Calculated properties

Formula, Space group, System, Theory, Remark, Static εr
KBeN, "Cmce, no. 64", -, DFT-PBEsol, -, 8.6
BaPdBi2O6, "R3, no. 146", -, DFT-PBEsol, doubtful, 23.0
Li2InGaSe4, "I-4, no. 82", +2% uniaxial strain along [001], DFT-PBEsol, -, 9.0
CsScSe2, "R-3m, no. 166", -, DFT-PBEsol, -, 15.9
BeMg2ZnS4, P-42m, -, DFT-PBEsol, -, 7.7
ScGaN2, "P2/m, no. 10", -, DFT-r2SCAN, -, 119.9
Ag6TaNbS8, "P-4m2, no. 115", -, r2SCAN+D3(BJ), -, 5.1
Ga3SnCN3, "Pm, no. 6", -, DFT-r2SCAN, doubtful, 11.4